First-principles data

| crystal | space group | case | functional | avg. in-plane stress (+ = tension) [GPa] |
|---|---|---|---|---|
| Ag10InSn intermetallic | C2/m | ε_biax = -3% in the (001) plane | DFT (r2SCAN) | -1.899 |